Task: estimate the DFT (r2SCAN) result for AlGa6Zn2Ni9 [P6/mmm, no. 191].
Answer: density 7.36 g/cm³, energy above competing phases 67 meV/atom, cohesive energy 3.96 eV/atom and states at Fermi level 0.38 per eV per atom